| Crystal | Symmetry | System | Functional | Result |
|---|---|---|---|---|
| cristobalite-type GeO$_{2}$ | P4$_{1}$2$_{1}$2, #92 | (001) in-plane biaxial strain of -2.4%, no out-of-plane cell relaxation | PET-MAD-S 1.6 (machine-learned potential) | energy relative to the unstrained cell 2.599 meV/atom; mean in-plane stress, positive in tension -1.257 GPa |
| PbFCl-type ZrOS | - | ε_[110] = -1%, uniaxial | DFT (PBEsol) | energy relative to the unstrained cell 1.219 meV/atom; uniaxial stress, positive in tension -2.790 GPa |
| Al$_{3}$PAs$_{2}$ | I-4m2, #119 | ε = -2.25% along [100], all other strain components zero | DFT (PBE) | energy relative to the unstrained cell 5.042 meV/atom; uniaxial stress, positive in tension -3.233 GPa |
| Sn3Ge5 | P3m1 | -0.5% biaxial strain in the (0001) plane | DFT (PBEsol) | energy relative to the unstrained cell 0.654 meV/atom; mean in-plane stress, positive in tension -0.655 GPa |
| Ti$_{3}$SnO$_{8}$ | C2/m, #12 | +2.4% (001) biaxial strain | rigid-ion Morse (force field) | energy relative to the unstrained cell 14.30 meV/atom; mean in-plane stress, positive in tension 8.563 GPa |
| ordered In$_{0.75}$Ga$_{0.25}$Te$_{0.25}$Se$_{0.75}$ | P3m1, #156 | ε_[0001] = +1%, uniaxial | PET-MAD-S 1.6+D3(BJ) (machine-learned potential) | energy relative to the unstrained cell 0.336 meV/atom; uniaxial stress, positive in tension 0.349 GPa |
| ordered AlAs$_{0.75}$Sb$_{0.25}$ | Cm, #8 | +0.5% (010) biaxial strain | SevenNet-l3i5+D3(BJ) (machine-learned potential) | energy relative to the unstrained cell 0.444 meV/atom; mean in-plane stress, positive in tension 0.582 GPa |
| Ni$_{3}$Cu$_{3}$Al$_{2}$ | P-4m2, #115 | -0.5% (110) biaxial strain | EAM (force field) | energy relative to the unstrained cell 0.231 meV/atom; mean in-plane stress, positive in tension -0.588 GPa |